Simulation summary

| Compound | Symmetry | System | Method | Remark | Result |
|---|---|---|---|---|---|
| fluorite-type PtSn$_{2}$ | - | copper incorporated on the platinum sublattice, with 25% copper | vdW-DF3-opt1 | doubtful | mean density of states in a window of roughly ±0.4 eV centred on E$_{F}$ 0.409 states/eV per atom |
| La3Mn2N5 | Immm | - | HSE12s | not the ground state | maximum spin magnetic moment on a single atom 3.277 Bohr magnetons |
| tetragonal In$_{8}$N$_{3}$As$_{5}$ | No. 119 | - | SOGGA | - | mean density of states in a window of roughly ±0.4 eV centred on E$_{F}$ 0.243 states/eV per atom |
| hexagonal Sc$_{2}$ZrS$_{3}$ | No. 194 | neutral scandium vacancy, 36-atom supercell, elemental reference states | HSE | doubtful: it includes the strain energy of another functional's geometry | formation energy 0.67 eV |
| tetragonal Co$_{3}$NiSi$_{8}$ | No. 123 | iron incorporated on the cobalt sublattice (site 1 of 2), on 1 of 12 sublattice sites | GGA-PBEsol | - | mean density of states in a window of roughly ±0.4 eV centred on E$_{F}$ 0.316 states/eV per atom |
| monoclinic ordered W$_{0.5}$Mo$_{0.5}$SSe | No. 12 | - | rVV10 | - | volume 20.1 Å3/atom |
| Cs2NaNbOF5 | I4mm | neutral Na interstitial, 30-atom cell | LDA | doubtful: the average over energy may be far from the value at the Fermi level itself, and can even change the other way | mean density of states in a window of roughly ±0.4 eV centred on E$_{F}$ 0.283 states/eV per atom |
| β-Ti$_{3}$Au | - | - | PBEsol+DMFT | - | highest long-lived on-site d-electron moment in the paramagnetic (PM) phase 0.186 Bohr magnetons; largest instantaneous d-shell magnetic moment 1.667 Bohr magnetons |
| hexagonal TiNb$_{2}$Zn$_{6}$ | No. 191 | - | TM | - | calculated E$_{g}$ 0.00 eV |
| tetragonal ZnCP$_{2}$ | No. 122 | - | r²SCAN | - | ΔE$_{f}$ 0.42 eV atom⁻¹ |
| orthorhombic CuInCrS$_{4}$ | No. 74 | neutral indium vacancy, calculated in a cell of 28 atoms | GGA-PBEsol | - | mean density of states in a window of roughly ±0.4 eV centred on E$_{F}$ 0.568 states/eV per atom; spin polarisation of the electronic states near the Fermi level 39.06 %; total magnetic moment per cell 5.911 Bohr magnetons; maximum spin magnetic moment on a single atom 2.112 Bohr magnetons |
| tetragonal Hf$_{5}$TiC$_{6}$ | No. 123 | neutral carbon vacancy (site 3 of 4), calculated in a cell of 48 atoms | r²SCAN | - | mean outward NN displacement Δr around the defect 0.105 Å; displacement d$_{max}$ of the most displaced host atom 0.135 Å |
| tetragonal CaLa$_{2}$Pt$_{2}$ | No. 127 | (100) facet, 11.9 Å thick | MS-B86bl | doubtful: it includes the strain energy of another functional's geometry | γ$_{surf}$ 0.85 J/m² |
| tetragonal Be$_{12}$Pd | No. 139 | neutral hydrogen at an interstitial site, calculated in a cell of 52 atoms | r²SCAN | - | mean density of states in a window of roughly ±0.4 eV centred on E$_{F}$ 0.144 states/eV per atom |
| hexagonal ZrPtGe | No. 186 | (11$\bar{2}$0) facet, 6.4 Å thick | GGA-PBEsol | - | WF 4.49 eV |
| monoclinic NbSn$_{2}$Se$_{2}$S$_{4}$ | No. 12 | - | HSE06+D3(BJ) | - | mean density of states in a window of roughly ±0.4 eV centred on E$_{F}$ 0.175 states/eV per atom; enthalpy of mixing ΔH$_{mix}$ from the C2/m end members NbSn$_{2}$S$_{6}$ and NbSn$_{2}$Se$_{6}$ 11.90 meV/atom |
| monoclinic ScInZnSe$_{3}$ | No. 11 | neutral zinc vacancy, calculated in a cell of 24 atoms | r²SCAN | - | mean outward NN displacement Δr around the defect 0.054 Å; displacement d$_{max}$ of the most displaced host atom 0.704 Å |
| Ti4NbCN4 | R-3m | neutral Ti vacancy (next to 3 C and 3 N), 40-atom cell | r2SCAN+SOC | - | mean density of states in a window of roughly ±0.4 eV centred on E$_{F}$ 0.330 states/eV per atom |
| orthorhombic Y$_{2}$ZrCo$_{2}$ | No. 71 | (100) facet, 3.8 Å thick | PBEsol+DMFT | - | calculated E$_{g}$ 0.00 eV |
| cubic V$_{6}$AuSi | No. 200 | neutral gold antisite on the vanadium site, calculated in a cell of 32 atoms | r²SCAN | doubtful | mean density of states in a window of roughly ±0.4 eV centred on E$_{F}$ 1.009 states/eV per atom; spin polarisation of the electronic states near the Fermi level -2.08 %; total magnetic moment per cell 6.149 Bohr magnetons; maximum spin magnetic moment on a single atom 0.803 Bohr magnetons |
| double perovskite La$_{2}$ZnPtO$_{6}$ | - | sulfur incorporated on the oxygen sublattice (site 3 of 3), on 1 of 24 sublattice sites | r2SCAN+rVV10 | - | calculated largest gap near E$_{F}$ 1.870 eV; calculated HOMO-LUMO gap 1.870 eV |
| ScMoC2 | P63/mmc | - | GGA-PBEsol | without LO-TO splitting | ω$_{max}$(Γ) 652 cm⁻¹ |
| tetragonal Mn$_{3}$CoFe$_{6}$Ni$_{6}$ | No. 107 | - | HSE03 | - | calculated E$_{g}$ 0.00 eV |
| NbIrCo2 | P4/mmm | Fe substituting for Co, 1 in 16 | GGA-PBEsol | doubtful | total magnetic moment per cell 0.854 Bohr magnetons |
| Ca2RuNiGe2 | P-4m2 | - | HISS | - | mean density of states in a window of roughly ±0.4 eV centred on E$_{F}$ 0.381 states/eV per atom |
| monoclinic Bi$_{2}$SbGaTe$_{6}$ | No. 6 | 2D form, 1 layer thick | MS-B86bl | - | calculated min. direct gap 0.651 eV |
| rhombohedral YRh$_{2}$PdGa$_{4}$ | No. 166 | (11$\bar{2}$0) facet, 6.3 Å thick | HSE | - | mean density of states in a window of roughly ±0.2 eV centred on E$_{F}$ 0.424 states/eV per atom |
| tetragonal ordered TiVGe$_{0.5}$Si$_{0.5}$ | No. 99 | neutral germanium vacancy, 24-atom supercell, elemental reference states | GGA-PBEsol | - | formation energy 4.02 eV |
| monoclinic VPtS$_{4}$ | No. 12 | 2D form, thickness of 2 layers | PBEsol+DMFT | - | highest long-lived on-site d-electron moment in the paramagnetic (PM) phase 0.734 Bohr magnetons; largest instantaneous d-shell magnetic moment 1.891 Bohr magnetons; m*/m$_{band}$ 1.669 |
| HgSnBi2 | R-3m | - | HSE12 | - | mean density of states in a window of roughly ±0.2 eV centred on E$_{F}$ 0.480 states/eV per atom; average band velocity magnitude at E$_{F}$ 11.66 10⁵ m/s |
| tetragonal NpAs$_{2}$ | No. 129 | neutral arsenic vacancy (5-fold site), supercell of 24 atoms, under arsenic-rich conditions | GGA-PBEsol | - | formation energy 2.41 eV |
| tetragonal MoPd$_{6}$Al | No. 123 | tantalum incorporated on the molybdenum sublattice, on 1 of 4 sublattice sites | r2SCAN+rVV10 | - | mean density of states in a window of roughly ±0.4 eV centred on E$_{F}$ 0.455 states/eV per atom; spin polarisation of the electronic states near the Fermi level 38.78 %; total magnetic moment per cell 3.822 Bohr magnetons; maximum spin magnetic moment on a single atom 1.202 Bohr magnetons |